1. Ga3Rh5O12 [R3]: r2SCAN calculated bandgap 1.6 eV
2. B2P2O7F2 [P1]: r2SCAN calculated bandgap 7.8 eV
3. RbNa2As [Fm-3m]: HSE06 calculated bandgap 1.2 eV
4. nitryl fluoride (NO2F) [Cc]: r2SCAN+rVV10 calculated bandgap 5.0 eV
5. LiAl3SiSb2 [P3m1]: DD-RSH-CAM with spin-orbit coupling calculated bandgap 1.0 eV
6. Hf2Al3C4 [P63/mmc]: r2SCAN calculated bandgap 0.0 eV
7. KSrBiTeO6 [Pc]: r2SCAN calculated bandgap 2.1 eV
8. Ag3Au5S4 [R-3m]: r2SCAN calculated bandgap 1.0 eV
9. Cu2CdSnSe3S [Cm]: r2SCAN calculated bandgap 0.1 eV
10. Mg2PdO4 [Cmmm]: HSE06 calculated bandgap 3.4 eV
11. thallium fluorosilicate (Tl2SiF6) [P-3m1]: HSE06 calculated bandgap 6.3 eV
12. α-HgI2 [P42/nmc], start: r²SCAN: GW (G₀W₀@r2SCAN) calculated bandgap 2.5 eV; vs experimental value: band gap 2.13 eV (300 K)